DFT results

## CoHfRhTi [F-43m, No. 216]
r²SCAN results
net magnetization: 0.33 T
Fermi-level spin polarization: 53 %

## Li4ScCrO6 [C2]
r²SCAN+U results
net magnetization: 0.11 T

## Cs2KPa3S8 [Cm]
r²SCAN+rVV10 results
net magnetization: 0.049 T
Fermi-level spin polarization: 100 %

## AuBa4Ga [C2/c, No. 15]
r²SCAN results
net magnetization: 0.005 T
Fermi-level spin polarization: -1 %

## Ba3MgO9Sn2 [P-3m1, No. 164]
r²SCAN results
net magnetization: 0.11 T
Fermi-level spin polarization: -100 %

## AuMg3Y4 [P4/mmm, No. 123]
r²SCAN results
net magnetization: 0.037 T
Fermi-level spin polarization: 2 %

## Mn3Ni [I4/mmm]
r²SCAN results
net magnetization: 1.03 T
Fermi-level spin polarization: 3 %

## Co9HfTa2 [R-3m, No. 166]
r²SCAN results
net magnetization: 1.01 T
Fermi-level spin polarization: -36 %